First-principles data

clean Ti(0001), C atom (in C6H5CoO; bonded to H, 2 C and Co, and to Ti of the surface) of the adsorbed product of the step CoCp(CO)2 → Co(C5H5)(CO)* + CO*, coverage 0.84 per nm²
functional: PBEsol ΔSCF on r2SCAN+rVV10 geometries
remark: its lab check passed, but had no case like this; the product may have lower forms
binding energy of the C 1s photoemission line (zero at the Fermi level, calibrated using one measured line): 284.93 eV

aluminium (Fm-3m), randomly distributed Mo_Al substitutional defects, 2.9 per 100 lattice sites
functional: r2SCAN on PBEsol geometries
density of states at the Fermi level: 0.38 states/(eV atom)

a Si dangling bond (backed by one Ge, one O and one Si) with As in place of the Si near the interface of HfO2/SiO2 on Si0.5Ge0.5(001) strained to Si, 0.6 Å into the Si0.5Ge0.5 from interface 1, the upper (001) face of Si0.5Ge0.5 against SiO2
functional: HISS
remark: one site in one model; not checked against measurements
passivation reaction energy (negative if exothermic) exchanging atoms with grey As and Si (Fermi level at mid-gap of Si0.5Ge0.5): -0.05 eV

cubic BN (F-43m) with Ge on 3.12% of the B sites (2.7×10²¹ cm⁻³), periodic array of neutral dopants, at the undoped r2SCAN lattice, no spin-orbit coupling
functional: r²SCAN
remark: not checked against measurements
εF − εc for the undoped host with a jellium background at matched electron concentration: 0.743 eV

HfC (Fm-3m), Pd on C's site
functional: r²SCAN
remark: not checked against measurements
heat of solution of palladium (references: bulk Pd, diamond-phase carbon): 4.09 eV

H⁺ release from aqueous [Sn(C2H4NO2)(H2O)2]⁺ to form dissolved [Sn(C2H4NO2)(OH)(H2O)], ligand, in any protonation state: glycinate
functional: ωB97M-V/SMD//B3LYP-D4 with 12 explicit outer waters
remark: this method missed its lab check; the method's mean absolute error on like measurements is 1.6 log units
−log Ka at 25 °C: 3.1
standard free energy of reaction (ΔG°_r, 25 °C): 18.0 kJ/mol

Ti2CN (I41/amd), Vac_{Ti}-mediated Ir_{Ti} diffusion, an ordered alloy
functional: optB86b-vdW on r2SCAN geometries
remark: the same calculation in r2SCAN missed its lab check; diffusion in real samples may be far faster
Q with thermal equilibrium vacancies (relative to bulk Ti): 9.58 eV

Ga+P co-substituted Hf0.5Zr0.5O2 with the tetragonal P42/nmc structure (cation-site fractions: 9.38% Ga, 9.38% P), stress-free, one quasi-random Hf13Zr13Ga3P3O64 cell
functional: LDA
remark: the same calculation in r2SCAN+rVV10 missed its lab check; the tetragonal cell is distorted, and is tetragonal only on average
energy referenced to the monoclinic P2_1/c phase: -35.2 meV per formula unit

non-crystalline In–Ga–Zn oxide with [In]:[Ga]:[Zn] = 3:2:1, In atom (bonded to 5 O; 3.75 Å from the defect) at interstitial H (charge -1; as a hydroxyl; nearest metals Ga at 2.5 Å, In at 2.7 Å, In at 2.9 Å, In at 2.9 Å and In at 3.0 Å)
functional: r²SCAN
remark: not checked against measurements; a learned potential made the glass; it may ionize in a larger cell; metals trap two of the electrons, and in HSE06 such forms are almost never as stable as charge +1; includes a lasting rearrangement of the glass; without the cell's charged background, about 0.2 eV higher per unit of positive charge; with the core hole its sign may differ
initial-state In 1s core-level shift (CLS) from the mean In binding energy in the defect-free film: 0.18 eV
initial-state contribution to the In 1s binding energy shift, referenced to the same atom with no defect present: 0.21 eV

gaseous Ni(CO)3(NMe3), name: tricarbonyl(trimethylamine)nickel
functional: binary-encounter-Bethe (BEB) theory on G0W0 levels//ωB97X-D3(BJ)
remark: not checked against measurements
total electron-impact ionization cross section at 50 eV: 21.9 Å²
total electron-impact ionization cross section at 70 eV: 24.2 Å²
total electron-impact ionization cross section at 100 eV: 24.6 Å²
total electron-impact ionization cross section at 200 eV: 21.2 Å²
total electron-impact ionization cross section at 500 eV: 13.4 Å²
total electron-impact ionization cross section at 1000 eV: 8.45 Å²

bare m-HfO2(001) surface, ordered monolayer of the phosphonic acid C6H2F5O3P (R-PO(OH)2 → RPO3H* + H*, R = pentafluorophenyl, H* on a surface anion), 1.9 molecules per nm², 1 per cell
functional: optB88-vdW on rev-vdW-DF2 geometries
remark: not checked against measurements; the surface may rebuild to a lower form; protons moved, so the layer isn't quite the equation's product; includes a rearrangement of the surface; the reference surface relaxed to a lower form
energy of reaction per attached molecule starting from the unfunctionalised substrate and the gas (negative if downhill): -4.79 eV

GaN capped with SiO2 on its polar surfaces, N atom (bonded to 4 Ga at 1.91 to 1.99 Å; 2.1 Å from the defect's centre; 1.5 Å into the GaN from the interface at the Ga face (0001) of GaN) at a Ga dangling bond (backed by three N) with added O (charge -1; 0.2 Å into the GaN from the interface at the Ga face (0001) of GaN) in a stack
functional: r2SCAN ΔSCF on HSE06 geometries
remark: atoms' shifts narrowly missed their lab check; one small model of the interface
defect-induced shift in the N 1s binding energy of the same atom: -0.91 eV